Calculated properties

Within r²SCAN, monoclinic RuFeP8 (space group C2) is found to have a density-of-states mass of the electrons of 1.196 mₑ, an electron mass in the lightest direction of 0.49 mₑ, an electron mass in the heaviest direction of 6.64 mₑ, an electrons' distance to the next band at their edge of 0.35 eV, a density-of-states mass of the holes of 1.339 mₑ and a hole mass in the lightest direction of 0.186 mₑ. LuHS (space group P63/mmc) was studied in r2SCAN+D4, where its density-of-states mass of the electrons equals 0.75 mₑ, its electrons' least distance to the next band, among the states near their edge equals 0.00 eV, its electron mass in the lightest direction equals 0.43 mₑ, its electron mass in the heaviest direction equals 0.52 mₑ, its electrons' distance to the next band at their edge equals 0.00 eV and its density-of-states mass of the holes equals 0.36 mₑ. Within r2SCAN+rVV10, trigonal ScHgAgI6 (space group P312) is found to have a density-of-states mass of the electrons of 1.58 mₑ, an electron mass in the lightest direction of 0.83 mₑ, an electron mass in the heaviest direction of 0.93 mₑ, an electrons' distance to the next band at their edge of 0.92 eV, a density-of-states mass of the holes of 4.26 mₑ and a hole mass in the lightest direction of 1.17 mₑ. Within r2SCAN+rVV10, tetragonal Cd2TeI2 (space group I-4m2) is found to have a density-of-states mass of the electrons of 0.20 mₑ, an electron mass in the lightest direction of 0.20 mₑ, an electron mass in the heaviest direction of 0.23 mₑ, an electrons' distance to the next band at their edge of 1.83 eV, a density-of-states mass of the holes of 1.97 mₑ and a hole mass in the lightest direction of 0.71 mₑ. Within r²SCAN, alpha-SnO (space group P4/nmm) is found to have a density-of-states mass of the electrons of 0.47 mₑ, an electron mass in the lightest direction of 0.22 mₑ, an electron mass in the heaviest direction of 0.42 mₑ, an electrons' distance to the next band at their edge of 0.00 eV, a density-of-states mass of the holes of 2.34 mₑ and a hole mass in the lightest direction of 0.80 mₑ. When CsI (Pm-3m) is measured, the electron mass is 0.96 m_e (CsCl type, polaron mass). Within r2SCAN+rVV10, CsCl-type cesium iodide (space group Pm-3m) is found to have a density-of-states mass of the electrons of 0.96 mₑ, an electron mass in the lightest direction of 0.55 mₑ, an electron mass in the heaviest direction of 0.55 mₑ, an electrons' distance to the next band at their edge of 0.00 eV, a density-of-states mass of the holes of 3.67 mₑ and a hole mass in the lightest direction of 1.16 mₑ. Within r2SCAN+rVV10, monoclinic SnPbS2 (space group P21) is found to have a density-of-states mass of the electrons of 1.13 mₑ, an electron mass in the lightest direction of 0.21 mₑ, an electron mass in the heaviest direction of 0.43 mₑ, an electrons' distance to the next band at their edge of 0.34 eV, a density-of-states mass of the holes of 0.45 mₑ and a hole mass in the lightest direction of 0.24 mₑ. monoclinic CdPb2O2Cl2 (space group C2/m) was studied in r2SCAN+rVV10, where its density-of-states mass of the electrons equals 0.87 mₑ, its electron mass in the lightest direction equals 0.38 mₑ, its electron mass in the heaviest direction equals 1.18 mₑ, its electrons' distance to the next band at their edge equals 0.83 eV, its density-of-states mass of the holes equals 1.54 mₑ and its hole mass in the lightest direction equals 1.24 mₑ. NaZnAs (space group Pca21) was studied in r²SCAN, where its density-of-states mass of the electrons equals 0.17 mₑ, its electron mass in the lightest direction equals 0.12 mₑ, its electron mass in the heaviest direction equals 0.28 mₑ, its electrons' distance to the next band at their edge equals 0.34 eV, its density-of-states mass of the holes equals 0.80 mₑ and its hole mass in the lightest direction equals 0.26 mₑ. orthorhombic CuK2Sb (space group Cmcm) was studied in r2SCAN+rVV10, where its density-of-states mass of the electrons equals 0.51 mₑ, its electron mass in the lightest direction equals 0.23 mₑ, its electron mass in the heaviest direction equals 0.85 mₑ, its electrons' distance to the next band at their edge equals 0.42 eV, its density-of-states mass of the holes equals 1.72 mₑ and its hole mass in the lightest direction equals 1.60 mₑ. SrNb2O4 (space group Pbcm) was studied in r²SCAN, where its density-of-states mass of the electrons equals 2.60 mₑ, its electron mass in the lightest direction equals 0.87 mₑ, its electron mass in the heaviest direction equals 1.26 mₑ, its electrons' distance to the next band at their edge equals 0.56 eV, its density-of-states mass of the holes equals 0.67 mₑ and its hole mass in the lightest direction equals 0.62 mₑ. As measured, CuI (F-43m) has an electron mass of 0.3 m_e (from emission band temperature shift, exciton-electron collision emission) and a hole mass of 1.4 m_e (γ). gamma-cuprous iodide was studied in r2SCAN+rVV10, where its density-of-states mass of the electrons equals 0.18 mₑ, its electron mass in the lightest direction equals 0.19 mₑ, its electron mass in the heaviest direction equals 0.19 mₑ, its electrons' distance to the next band at their edge equals 3.51 eV, its density-of-states mass of the holes equals 2.16 mₑ and its hole mass in the lightest direction equals 0.79 mₑ.